Calculated properties

With DFT (r2SCAN), we obtain for C_i (q = 0) in tetragonal Ti2PdIn (No. 123) (relative to the pure elements, supercell of 32 atoms) a formation energy E_f of -1.10 eV.